DFT results

* LuOs₃B₂ [P6/mmm], at the r2SCAN equilibrium geometry: LAK areal ballistic conductance for transport normal to the (0001) plane 0.696 ×10¹⁵ S/m², areal ballistic conductance for transport normal to the (101̄0) plane 0.528 ×10¹⁵ S/m², areal ballistic conductance for transport normal to the (112̄0) plane 0.532 ×10¹⁵ S/m², areal ballistic conductance for transport normal to the (101̄1) plane 0.651 ×10¹⁵ S/m²
* nickel digermanide (NiGe₂) [Cmce], r2SCAN-optimized geometry, lattice parameters a > b > c: HSE06 areal ballistic conductance for transport normal to the (111) plane 0.670 ×10¹⁵ S/m²
* TaNi2Te2 [Pnma], r2SCAN structure, axes b < a < c: r2SCAN (remark: without dispersion, so weakly bound layers or chains may lie too far apart) areal ballistic conductance for transport normal to the (001) plane 0.0539 ×10¹⁵ S/m², areal ballistic conductance for transport normal to the (100) plane 0.399 ×10¹⁵ S/m², areal ballistic conductance for transport normal to the (010) plane 0.406 ×10¹⁵ S/m², areal ballistic conductance for transport normal to the (110) plane 0.410 ×10¹⁵ S/m², areal ballistic conductance for transport normal to the (101) plane 0.376 ×10¹⁵ S/m², areal ballistic conductance for transport normal to the (011) plane 0.399 ×10¹⁵ S/m²
* Sc9Ni5Ge8 [Immm], r2SCAN structure, axes a < b < c: PBEsol areal ballistic conductance for transport normal to the (111) plane 0.387 ×10¹⁵ S/m²
* LaSn [Cmcm], r2SCAN structure, axes c < a < b: r2SCAN areal ballistic conductance for transport normal to the (111) plane 0.381 ×10¹⁵ S/m²
* ScRu3C [Pm-3m]: RPBE (remark: not checked against measurements) areal ballistic conductance for transport normal to the (001) plane 0.636 ×10¹⁵ S/m², areal ballistic conductance for transport normal to the (110) plane 0.576 ×10¹⁵ S/m², areal ballistic conductance for transport normal to the (111) plane 0.583 ×10¹⁵ S/m², mean ballistic G/A, averaged over all planes 0.596 ×10¹⁵ S/m²
* SrIr₂B₂ [Fddd], r2SCAN-relaxed structure, a < b < c: LAK areal ballistic conductance for transport normal to the (001) plane 0.114 ×10¹⁵ S/m², areal ballistic conductance for transport normal to the (100) plane 0.160 ×10¹⁵ S/m², areal ballistic conductance for transport normal to the (010) plane 0.218 ×10¹⁵ S/m², areal ballistic conductance for transport normal to the (110) plane 0.180 ×10¹⁵ S/m², areal ballistic conductance for transport normal to the (101) plane 0.165 ×10¹⁵ S/m², areal ballistic conductance for transport normal to the (011) plane 0.189 ×10¹⁵ S/m²
* ZrCu₄Ag [F4̄3m], at the r2SCAN equilibrium geometry: PBEsol areal ballistic conductance for transport normal to the (001) plane 0.628 ×10¹⁵ S/m², areal ballistic conductance for transport normal to the (110) plane 0.662 ×10¹⁵ S/m², areal ballistic conductance for transport normal to the (111) plane 0.645 ×10¹⁵ S/m²